Calculated properties

crystal  case  functional  remark  energy relative to the wurtzite phase [meV per formula unit]
layered hexagonal GaN alloyed with Mg and Nb (8.33% and 4.17% of the cation sublattice, respectively), flat layers imposed  no applied stress, one SQS realization with cell contents Ga42Mg4Nb2N48  HSE06 on r2SCAN+rVV10 geometries  not checked against measurements  391.5
cation-anion co-doped bulk Al0.75Sc0.25N in the graphite-like hexagonal phase (sheets held planar, Mg replacing 4.17% of cations and O replacing 4.17% of anions)  no applied stress, one SQS realization with cell contents Al34Sc12Mg2N46O2  r2SCAN  not checked against measurements  119.1
titanium-doped rocksalt Al0.75Sc0.25N, dopant site fraction 12.5%, compensating cation-vacancy site fraction 4.17%  no applied stress, one SQS realization with cell contents Al28Sc12Ti6N48  r2SCAN+rVV10  this method missed its lab check  32.4
sphalerite-structure GaN:Sc (25 at.% of cations)  no applied stress, one SQS realization with cell contents Ga36Sc12N48  r2SCAN+rVV10  not checked against measurements  15.5